## reaction CH3OH* → CH3* + OH* on Ru(0001) precovered with 3.1 Me-amd per nm², 1.59 nm² cell, Me-amd: N,N'-dimethylacetamidinate
harmonic transition-state theory on r²SCAN+rVV10//rev-vdW-DF2 results
remark: the same calculation in rev-vdW-DF2 missed its lab check on clean surfaces' barriers; the barrier may be too low, as DFT didn't follow the whole path
log₁₀ of the forward rate constant kf (s⁻¹) at 200 °C: -2.0
log₁₀ of the forward rate constant kf (s⁻¹) at 300 °C: 0.5
log₁₀ of the forward rate constant kf (s⁻¹) at 400 °C: 2.2
log₁₀(k_−1/s⁻¹), reverse step, per site with θ = 1 for each reacting adsorbate, T = 300 °C: -7.5
log₁₀ of the reaction probability per gas-surface collision at 300 °C, without blocking by the layer: -12.0

## decomposition of surface-bound CH3OH to surface-bound CH3O and hydrogen adatom on Rh(100)
harmonic transition-state theory on RPBE//rev-vdW-DF2 results
log₁₀ of the forward rate constant kf (s⁻¹) at 200 °C: 7.1
log₁₀ of the forward rate constant kf (s⁻¹) at 300 °C: 8.0
log₁₀ of the forward rate constant kf (s⁻¹) at 400 °C: 8.6
log₁₀(k_−1/s⁻¹), reverse step, per site with θ = 1 for each reacting adsorbate, T = 300 °C: 6.4
log10 of the reaction probability per gas-surface collision at 300 °C: -7.5

## Ir(hfac)(ads) + O(ads) → Ir(CF3C(O)CC(CF3)O)(ads) + OH(ads) on Ir(100), hfac: hexafluoroacetylacetonate
harmonic transition-state theory on optB88-vdW//rev-vdW-DF2 results
remark: the same calculation in rev-vdW-DF2 missed its lab check on barriers
log10(kf/s⁻¹) at 200 °C, per site at unit coverages: 3.3
log10(kf/s⁻¹) at 300 °C, per site at unit coverages: 5.1
log10(kf/s⁻¹) at 400 °C, per site at unit coverages: 6.3
log₁₀(k_−1/s⁻¹), reverse step, per site with θ = 1 for each reacting adsorbate, T = 300 °C: 1.4

## MoCl5(ads) → MoCl4(ads) + Cl(ads) on Mo(110) at a CO precoverage of 5.3 nm⁻², 1.12 nm² cell
harmonic transition-state theory on rev-vdW-DF2 results
remark: this method missed its lab check on clean surfaces' barriers; an adsorbed state may be short-lived; it may split as it lands; may be too fast, as any rise to the separated fragments isn't counted
log₁₀ of the forward rate constant kf (s⁻¹) at 200 °C: 10.7
log₁₀ of the forward rate constant kf (s⁻¹) at 300 °C: 11.0
log₁₀ of the forward rate constant kf (s⁻¹) at 400 °C: 11.2